DFT results

Formula, Space group, Case, Functional, Remark, Result
scacchite (MnCl2), R-3m, "sheet, 3 layers", hybrid DFT (HSE06), not the ground state, net magnetic moment 1.67 μB/atom
cubic Na3Bi(110), -, 16.1 Å film, DFT (r2SCAN), doubtful: it includes the strain energy of another functional's geometry, surface energy 0.39 J/m2
SiWO4, No. 65, -, DFT-PBEsol, -, formation energy -2.30 eV/atom
Tl2SrPbI6, No. 12, -, DFT-PBEsol, -, mean electron effective mass 0.33 m_e